Simulation summary

[PBEsol] monoclinic ordered Ga0.5Al1.5S3(010) (No. 8), 5.4 Å slab: average distance from each atom to its closest neighbor = 2.228 Å, separation of the film's two opposite outermost atomic planes = 6.244 Å, shortest interatomic contact = 2.176 Å
[LDA] tetragonal TlCu2Se2 (No. 139), substitutional S on the Se site (S_Se), 25% S-doped: near-Fermi-level density of states (DOS, window half-width ≈ 0.4 eV) = 0.509 states/eV per atom
[PBEsol] orthorhombic Ti2ZrN3(010) (No. 71), 4.4 Å slab: near-Fermi-level density of states (DOS, window half-width ≈ 0.2 eV) = 0.534 states/eV per atom
[PBE] monoclinic GeSiN2O (No. 8), neutral O vacancy (V_O) (next to 2 Si), cell size N_atoms = 30: average outward movement of the atoms coordinating the defect site = -0.227 Å, max. displacement of host atoms = 0.234 Å
[LDA] rhombohedral SbBr3 (No. 148), 2D sheet, 2L: calculated electronic band gap = 2.8 eV
[PBE+D3(BJ)] VOBr (Pmmn), sheet, 1 layer: cleavage energy Ecl = 0.3 J/m2
[PBEsol] orthorhombic ordered MgZnSn0.5Si0.5O4 (No. 44): transverse acoustic velocity vT in polycrystalline form = 3.481 km s⁻¹, ΘD (elastic) = 530.4 K
[PBE+D4] LiAlS2 (R3m), (11-20) surface, 7.6 Å film (remark: doubtful: it includes the strain energy of another functional's geometry): specific surface energy = 0.5 J/m2
[PBEsol] rhombohedral Ti2CN (No. 166): near-Fermi-level density of states (DOS, window half-width ≈ 0.4 eV) = 0.322 states/eV per atom
[PBE] Fe3C (R-3c): near-Fermi-level density of states (DOS, window half-width ≈ 0.4 eV) = 0.883 states/eV per atom, spin polarization around the Fermi energy = -35.95 %, highest spin moment of any atom = 1.794 Bohr magnetons
[LDA] trigonal ZrTe2 (No. 164): near-Fermi-level density of states (DOS, window half-width ≈ 0.2 eV) = 0.344 states/eV per atom, average electron speed at the Fermi level = 5.430 10⁵ m/s
[r²SCAN] monoclinic NaOH (No. 11), neutral native H interstitial (H_i), cell size N_atoms = 24: total spin magnetic moment of the cell = 1 Bohr magnetons, highest spin moment of any atom = 0.325 Bohr magnetons
[MACE-MPA-0+D3(BJ) (machine-learned potential)] monoclinic ordered In0.8Ga0.2Sb0.6As0.4 (No. 8): average volume per atom = 31 Å3/atom
[vdW-DF-cx] orthorhombic TaTi(010) (No. 65), 4.6 Å slab: electron work function = 4.6 eV
[PBEsol] rhombohedral Al2O3(11-20) (No. 148), 9.6 Å slab: CBM depth below vacuum = 3.6 eV [measured: Al2O3 (phase not stated): electron affinity = 1 eV]
[SCAN] LiBeAs (P4/nmm), (100) surface, 11.2 Å film: E_vac − E_VBM = 4.3 eV